polar orthorhombic (Pca21) ZrO2 with Lu on 3.12% of the cation sites and Nb on 3.12% of the cation sites, fully relaxed, one Zr30LuNbO64 SQS, uniform switching through the tetragonal P4_2/nmc structure
functional: DFT (LDA)
remark: the same calculation in r2SCAN+rVV10 missed its lab check; real films switch at far lower fields
intrinsic switching field from the maximum slope of the energy path, forward: 10.8 MV/cm
ideal coercive field from the steepest point of the switching energy profile, backward: 10.9 MV/cm

polar o-Hf0.5Zr0.5O2 with 6.25% of the cations replaced by Er and 1.56% of the O sites left vacant as compensation, (001) film, 0% biaxial strain, Hf15Zr15Er2O63 SQS cell, single domain, axis 1 = long axis, axis 3 ∥ P (fluorite reference)
functional: DFT (LDA)
remark: not checked against measurements
elastic constant C44: 85 GPa
elastic constant C55: 86 GPa
elastic constant C66: 122 GPa

pristine Ru(0001), reaction Ru(EtCp)(dmpd) → C14H19Ru* + H* (by C-H scission; Ru(EtCp)(dmpd) = (2,4-dimethylpentadienyl)(ethylcyclopentadienyl)ruthenium) at a full inhibitor layer of butanal (bound by butanal → C4H7O* + ½ H2; 3.8 per nm²), surface cell area 1.57 nm²
functional: rev-vdW-DF2//r2SCAN+rVV10
remark: not checked against measurements
saddle-point energy relative to the isolated reactants: 0.85 eV
activation barrier relative to the adsorbed state: 1.45 eV
transition-state destabilization by the inhibitor (positive if raised), inhibited minus uninhibited surface at their respective best sites: 2.01 eV
reaction energy with the products still adsorbed, referenced to the separated reactants: 0.66 eV

Si (elemental silicon), interstitial Cd atom (Cd_i), total spin moment of 0 μB in the +2 charge state and 1 μB in the +1 charge state
functional: DFT-HSE06
remark: one charge is never the lowest (negative U)
offset ΔQ of the potential energy curve minima for charge states +2 and +1: 0.30 amu^½ Å
largest atomic displacement between the +2 and +1 charge states: 0.01 Å

gaseous Se(SiH3)Cl, name: chloro(silyl)selenium
functional: ωB97X-D3(BJ)
Hirshfeld atomic charge of Se: 0.01 e
Hirshfeld charge on SiH3: 0.08 e
Hirshfeld atomic charge of Cl: -0.09 e

clean TiN(100) versus amorphous SiO2 with a surface OH density of 4.1 per nm², initial uptake of RuO4 after the inhibitor trimethoxy(propyl)silane (100 Pa; a layer with a one-molecule gap in each cell wherever it stays), precursor pressure of 10 Pa
functional: transition-state theory on optB88-vdW//r2SCAN+rVV10 (no better than guessing on published processes)
remark: r2SCAN+rVV10 missed its lab check on sticking probabilities; first steps on ideal surfaces, not a film's selectivity; one patch of a glass that a learned potential made; the slab has a lower form; this approach missed its lab check on selectivity; uptake on TiN(100) may be too high
log₁₀ of the uptake selectivity ratio, TiN(100) over SiO2, at 250 °C: 6.1
log₁₀ of the uptake selectivity ratio, TiN(100) over SiO2, at 350 °C: 5.8

amorphous SiO2 surface with a free OH density of 1.4 nm⁻², one impact of a neutral 15 eV Ar atom, incident along the normal, aimed at a point 0.1 Å from the middle of the widest gap between the top atoms, on a line that passes 0.78 Å from O 3.4 Å below the top and 1.48 Å from Si 3.7 Å below the top, slab at 0 K
functional: r2SCAN molecular dynamics
remark: not checked against measurements; one trajectory, not a mean; a learned potential made the glass
polar exit angle θf of scattered Ar, measured from the normal: 16 deg
angle through which the reflected Ar projectile is deflected from its original direction: 164 deg

a-Si3N4 surface at coverages of 4.3 nm⁻² for NH2 and 4.3 nm⁻² for NH, etch step (*N)3SiF + HF(g) → (*N)2SiF2 + *NH (HF breaking the Si-N back bond), at the Si atom initially bonded to one F (1.60 Å) and three N (1.73, 1.76, 1.78 Å), 1.78 Å bond cleaved, 1.16 nm² surface cell
functional: r2SCAN+rVV10
remark: not checked against measurements; its edge-sharing tetrahedra may be unusually reactive; one patch of a glass that a learned potential made; one site of one small amorphous model; the surface is metastable, as it has a lower form
energy of reaction (infinitely separated reactants to product): -2.08 eV

HfO2, recoiling O atom, monoclinic baddeleyite structure, axes a < b < c, β = 99°, bonded to 4 Hf, 192-atom cell at 0 K, kicked along [1 0.07 0.37], 61° from pointing at a bonded neighbour, on a line that passes 0.9 Å from the O atom 2.8 Å ahead, one trajectory after a recoil of 27.1 eV
functional: r2SCAN molecular dynamics
potential energy increase ΔU with respect to the ideal lattice after 311.8 fs: 13.07 eV
potential energy increase ΔU with respect to the ideal lattice after 469.3 fs: 11.33 eV

monoclinic HfO2(010) between Pt(111) electrodes, O atom (bonded to 4 Hf at 2.07 to 2.33 Å; 4.1 Å into the monoclinic HfO2(010) from the electrode's outer plane) in a stack
functional: PBEsol ΔSCF on r2SCAN geometries
remark: atoms' shifts narrowly missed their lab check; one small model of the interface; the shift's zero is unsure by a few tenths of an eV
EB − ⟨EB⟩ for O 1s (average taken in monoclinic HfO2(010), 3–5.5 Å from the metal): 0.27 eV
O 1s core-level shift in the initial-state approximation, relative to the average for atoms 3 to 5.5 Å from the metal in monoclinic HfO2(010): 0.25 eV
final-state component of ΔEB(O 1s) relative to the average over sites 3–5.5 Å from the metal in monoclinic HfO2(010): 0.02 eV

missing O atom with H added, near the boundary of amorphous Al2O3 on amorphous SiO2, 0.6 Å deep in a-Al2O3, measured from interface 1
functional: HISS
remark: one site in one model; a lower structure may be missing; the passivant doesn't stay bonded at the defect; its depth differs with its charge; not checked against measurements
H binding energy at fixed charge state q = +2 (free-atom reference, positive = bound): 0.50 eV

GaN, layered hexagonal, buckling suppressed by constraint, cation-site dopants Ca (33.3%) and Ta (16.7%), zero external stress, random alloy modelled by one Ga24Ca16Ta8N48 SQS
functional: DFT-r2SCAN
remark: not checked against measurements
a-axis length: 3.683 Å
c lattice parameter: 4.525 Å

layered hexagonal AlN alloyed with Nd (8.33% of the cation sublattice), flat layers imposed, zero external stress, random alloy modelled by one Al44Nd4N48 SQS
functional: HSE06 on r2SCAN+rVV10 geometries
remark: not checked against measurements
energy relative to the wurtzite phase: 253.9 meV per formula unit

hydroxylated α-Al2O3(0001), with 15.3 bridging OH per nm², band of the O-H stretch of hydrogen-bonded OH bonded to two Al (one mode per cell) at the reacting site before the step O-H* + O-HfCl3* → (O)2HfCl2* + HCl (earlier: HfCl4 binds at O-H and loses Cl as HCl), 1.4 nm² cell
functional: DFT-PBEsol
remark: not checked against measurements; rough, from few k-points
IR intensity per cell summed over both in-plane directions: 720 km/mol

HfCp(NMe2)3 adsorbed on bare C54-TiSi2(001), coverage 0.64 per nm², intact
functional: optB88-vdW
remark: not checked against measurements; partly dissociated, with a bond stretched by over 18%; the thin slab distorts; the surface is metastable, as it has a lower form
energy of adsorption, negative when adsorption is favorable: -1.87 eV

the first transition state in the aqueous cleavage of the Si-H bond of Si(SiH3)F2-H (a cluster model of silicon) by F⁻, 3 further explicit waters, etchant at 1 mol/L, associative path; at this point: Si-F forms and Si-O forms
functional: B3LYP-D4/C-PCM
r(Si–H_leaving): 1.472 Å
unsigned wavenumber of the imaginary mode: 124 cm⁻¹

gaseous BH3(OH2), name: aquatrihydridoboron
functional: ωB97X-D3(BJ)
zero-point energy: 1.512 eV
lowest harmonic vibrational frequency: 166 cm⁻¹
maximum harmonic vibrational wavenumber: 3900 cm⁻¹

6-atom Mn cluster on bare distorted cubic TaN(100), adsorbed without reacting with the surface
functional: DFT-PBEsol
remark: the same calculation in r2SCAN+rVV10 missed its lab check; a larger cell may hold a lower, longer shape; rests on an intact structure that is metastable against reacting with the surface; a soft, vacancy-free slab, unlike the real crystal
energy of the heaped or upright form less the flat-lying form: -0.35 eV

one added water molecule (whole or as two hydroxyls) in amorphous In-Ga-Zn oxide (In:Ga:Zn = 1:3:6), at a site beside a void where it rests at charge 0 as two hydroxyls, with O bonded to Ga at 1.86 Å, Ga at 1.90 Å, and O bonded to Zn at 1.97 Å, Zn at 2.04 Å, Zn at 2.07 Å
functional: HSE06 (relaxed in HSE06)
remark: a learned potential made the glass; not checked against measurements, and a related check on crystals missed; one site in one model
reaction energy for dissociation of the molecule into two hydroxyls: -1.10 eV

initially clean Cu(111) after adsorption of 13.7 Cl atoms per nm², reaction Cl(g) → Cl(surface), 0.66 nm² supercell
functional: r2SCAN+rVV10
remark: this method missed its lab check; a rebuilt layer, which a real surface needn't reach
average ΔE of reaction over the coverage range from zero to the present coverage: -2.94 eV

scission by HF(aq) with HCl(aq) of the Si–N bond in the SiF3-N(SiH3)2 cluster model of SiN_x, extra explicit H2O: 3, etchant: 1 mol/L, preassociated, mechanism: associative
functional: ωB97M-V/C-PCM//B3LYP-D4
remark: this method missed its lab check; ωB97M-V's Si-N barriers are far below those from measured etch rates
Δ‡G at 25 °C (greatest increase from the reactants or any preceding local minimum): 54.0 kJ mol⁻¹
lg(k/s⁻¹) per bond from Eyring theory at 25 °C and c(preassociated etchant) = 1 mol/L: 3.3

nitrogen incorporated in place of oxygen in an amorphous oxide of In, Ga and Zn in the atomic ratio 4:1:1, where the host O had bonds of 2.02 Å to Zn and 2.16, 2.16 and 2.39 Å to In, Fermi level at the bottom of the conduction band, with respect to 1/2 N2 and 1/2 O2
functional: HISS
remark: a learned potential made the glass; not checked against measurements, and a related check on crystals missed; a single hole may be bound too weakly; one site in one model
formation energy in charge state 0: 4.82 eV

bare Mo(110) vs. a-TiO2 (4.1 OH/nm²), initial uptake of MoO2Cl2 after the inhibitor butylphosphonic acid (100 Pa; a full layer wherever it stays), precursor pressure of 10 Pa
functional: transition-state theory on optB88-vdW//r2SCAN+rVV10 (no better than guessing on published processes)
remark: r2SCAN+rVV10 missed its lab check on sticking probabilities; first steps on ideal surfaces, not a film's selectivity; one patch of a glass that a learned potential made; this approach missed its lab check on selectivity
log10 of the Mo(110)/TiO2 uptake rate ratio at 250 °C: -22.5

the reaction 3 MoO2Br2(g) + 5 Si2Cl6(g) + 15 H2(g) → Mo3Si(s) + 3 SiBr2(g) + 6 SiO(g) + 30 HCl(g)
functional: r2SCAN+rVV10//rev-vdW-DF2
remark: this method missed its lab check, putting depositions too far uphill
electronic contribution to the reaction energy: 35.13 eV
reaction Gibbs energy at 200 °C with all gaseous species at partial pressures of 1 bar: 22.73 eV
reaction Gibbs energy at 300 °C with all gaseous species at partial pressures of 1 bar: 20.24 eV
reaction Gibbs energy at 400 °C with all gaseous species at partial pressures of 1 bar: 17.80 eV